(0001)-oriented SiO$_2$ in the α-quartz phase with an uncovered, siloxane-bridged surface, reaction ZrCp(NMe2)3 → Zr(C5H5)(NMe2)2* + NMe2* (dissociative adsorption), cell area 1.44 nm² | RPBE//r2SCAN+rVV10 (remark: r2SCAN+rVV10 missed its lab check on barriers; may be largely strain; the saddle may be that of another motion) | E$_a$ (from the adsorbed state): 3.92 eV | ΔE‡ relative to separated reactants: 4.36 eV | overall energy barrier (largest rise from any state to a subsequent one): 4.36 eV
HfF4(-111), ligand transfer F* + AlCl(CH3)2 → Cl* + AlF(CH3)2, which hands Cl to a top Hf atom (originally bonded to 6 F), 1.78 nm² cell | r2SCAN+rVV10 (remark: this method missed its lab check on barriers; a higher saddle may lie on the way; a lower path may exist) | intrinsic activation energy (relative to the adsorbed reactant): 0.13 eV | energy of the transition state relative to the isolated reactants: -1.61 eV | backward barrier from the adsorbed product state: 0.12 eV